formula  symmetry  case  functional  remark  specific surface energy [J/m²]
cubic spinel ZnAl2S4(111) surface  -  -  r2SCAN  -  0.72
SrLaIn(10-12) surface  No. 194  -  r2SCAN  -  0.72
ordered Na1.5Li0.5HfS3(001) surface  No. 12  -  r2SCAN  -  0.50
YAlGe(001) surface  No. 63  -  r2SCAN  -  1.15
RaSr7Cu16Si8Se32  I222  (011) surface  r2SCAN  -  0.40
Ba2TiVS6  P-3m1  (10-11) surface  r2SCAN  -  0.35
HgIn2GeN4(101) surface  No. 121  -  r2SCAN  -  1.64
YCuSb2(001) surface  No. 129  -  r2SCAN  -  0.69
W2Al3Ge(100) surface  No. 1  -  r2SCAN  -  1.94
Bi6FeNb3O18(100) surface  No. 1  -  r2SCAN  -  0.86
LiZnSb  F-43m  (110) surface  r2SCAN  -  0.42
GaNb(PO4)2(SO4)  No. 9  (11-1)-oriented surface  r2SCAN  may be polar  0.91
TlAg7Ga8O16(100) surface  No. 1  -  r2SCAN  -  0.92
Y15RuO16(O2)8(010) surface  No. 8  -  r2SCAN  -  1.33
ThRuSi3(100) surface  No. 107  -  r2SCAN  -  1.52
Cs24Pr7AlO24(100) surface  No. 8  -  r2SCAN  perhaps lowered by a distortion  0.27